Calculations on interstitial H at the coincidence interface of B20 CoSi(001) with O-terminated α-quartz SiO2(0001) (areal solute density 1/1.54 nm⁻², commensurate 8:7 surface cells, θ = 0°, ε(SiO₂) = 2.9%, 1.8%) with DFT (PBEsol) (remark: the same calculation in r2SCAN missed its lab check; an idealized interface, with no sites tried inside the SiO2; the partner has distorted; the host has moments that may be an artifact; the interface was relaxed in a higher electronic state; the conductor would break within itself first; the fracture surfaces are metastable; the bare oxygen-rich face may have a lower form) yield a change in ideal work of separation per segregant atom, Rice-Wang thermodynamic model, segregant on the CoSi fracture surface (negative if embrittling) of -0.30 eV. Calculations on oxygen vacancy near the interface of germanium (001) with GeO₂ (0.6 Å into the amorphous GeO2 from interface 1, total charge 0, reaction: among the atoms of Ge-Ge + HCl, a step that breaks Ge-Ge and O-H and forms Ge-Cl, Ge-O, Ge-H and Ge-O) with r2SCAN meta-GGA (remark: one path at one site in one model; may include a change elsewhere in the stack; not checked against measurements) yield a reaction energy, ΔE of -1.71 eV. With RPBE on rescaled r2SCAN geometries, we obtain for phosphorus in an interstitial position (Pᵢ) in palladium (Fm3̄m) (at 1 bar P2, assuming no compound formation) (remark: not checked against measurements; run without spin, though r2SCAN would give the crystal moments; beyond the dilute limit, so only a formal value) a log10 of the phosphorus solubility (atoms per host atom) at 100 °C of 19.6, a log10 of the phosphorus solubility (atoms per host atom) at 400 °C of 8.6 and a log10 of the phosphorus solubility (atoms per host atom) at 800 °C of 3.6. Calculations on a T-phase (P42/nmc) ZrO₂ (100) film with 8 layers of metal ions and vacuum on both sides (Miller indices referred to a 3.6 × 3.6 × 5.2 Å cell, 1 NH₃ adsorbed per 37 Å² surface cell on each side) with r2SCAN+rVV10 (remark: not checked against measurements; it may have no barrier to the lower form; only metastable) yield an effective coordination number (ECoN) of cation layer 1, counted from the surface (average of the two surfaces) of 5.9, an effective coordination number (ECoN) of cation layer 2, counted from the surface (average of the two surfaces) of 6.85, an effective coordination number (ECoN) of cation layer 3, counted from the surface (average of the two surfaces) of 6.35 and an effective coordination number (ECoN) of cation layer 4, counted from the surface (average of the two surfaces) of 6.6. Calculations on a Zn atom (bonded to 5 O at 1.99 to 2.21 Å) in amorphous In-Zn oxide (In:Zn = 1:5) (defect-free, quenched sample 5) with r2SCAN meta-GGA (remark: such values missed their lab check; a learned potential made the glass) yield an electric quadrupole interaction constant C_Q(⁶⁷Zn) of 13.5 MHz and a quadrupolar asymmetry of 0.32. Calculations on one additional H atom incorporated in an amorphous Ta₅₀Si₂₀N₃₀ matrix (average over simulation cells, without tunneling correction) with r2SCAN + harmonic transition-state theory (remark: not checked against measurements; for H in metallic glasses such barriers are mostly above the measured ones; a learned potential made the glass; may be off by several orders of magnitude) yield a log₁₀(D/m² s⁻¹) at 25 °C of -24.1, a log₁₀(D/m² s⁻¹) at 100 °C of -20.5 and a log₁₀(D/m² s⁻¹) at 400 °C of -14.1. Calculations on an ordered monolayer of the aminosilane C16H21NSi (O-H* + R-SiMe2(NMe2) → O-SiMe2R* + HNMe2, R = biphenyl-4-yl) on 4H-SiC(0001), with one OH on each top Si atom with r2SCAN+rVV10 on rev-vdW-DF2 geometries (remark: not checked against measurements; on the hexagonally stacked one of this polytype's two terraces; a small difference, which magnifies errors; at one density or more, the reference surface relaxed to a lower form) yield a differential reaction energy per molecule from 2.04 to 2.44 molecules/nm² (negative = favorable) of 1.2 eV. With r2SCAN meta-GGA, we obtain for Ga on Al's site next to a vacancy of N in wurtzite AlN (P63mc) (charge +3, atom: N with 1 Ga at 1.86 Å and 3 Al at 1.89 to 1.93 Å, 1.9 Å from the defect) a ground-state Bader charge of N of -2.12 e and a shift in the QTAIM atomic charge of N from its value in the defect-free crystal of 0.29 e. With HSE06 on r2SCAN geometries, we obtain for a Zn atom (bonded to 5 O; to 4 O without the defect; 2.62 Å from the defect) at interstitial H (charge -1; as a hydroxyl; nearest metals Zn at 2.5 Å, Zn at 2.6 Å, In at 2.7 Å, In at 2.8 Å and In at 2.9 Å) in amorphous In-Zn oxide (In:Zn = 2:1) (remark: such values missed their lab check; a learned potential made the glass; metals trap two of the electrons, and in HSE06 such forms are almost never as stable as charge +1; includes a lasting rearrangement of the glass) an electric quadrupole interaction constant C_Q(⁶⁷Zn) of -33.9 MHz. With RPBE//r2SCAN+rVV10, we obtain for the etch step (*Si)GeH2Cl + H(g) → *Si• + GeH3Cl(g) (H• breaking the last Ge-Si back bond, from the Ge side) on Si(111), with one H on each top Si atom (1.15 nm² cell) (remark: not checked against measurements) a ΔE_rxn with reactants and products at infinite separation of -1.21 eV, an E(adsorbed products) − E(separated reactants) of -1.12 eV and an energy required to desorb the volatile reaction product of -0.09 eV. With DD-r2SCAN, we obtain for a complex of hydrogen in an interstitial position and substitutional phosphorus on the silicon site (Hᵢ–P_Si) in quartz (silicon dioxide) (P3₂21) (total magnetic moment 1 μB for q = -1 and 0 μB for q = -2, metastable configuration at q = -1) (remark: one charge is never the lowest (negative U); the pair isn't bound at some charges; such values missed their lab check) a FWHM at 0 K of the luminescence from electron capture by a centre of charge -1 of 0.69 eV and an emission bandwidth at 0 K for hole capture by a center of charge -2 of 0.66 eV. With r2SCAN meta-GGA, we obtain for a complex of substitutional phosphorus on the silicon site and substitutional aluminum on the silicon site (P_Si–Al_Si) in zircon (ZrSiO₄) (charge 0, atom: P with 4 O at 1.54 Å, part of the defect) a ground-state Bader charge of P of 3.75 e.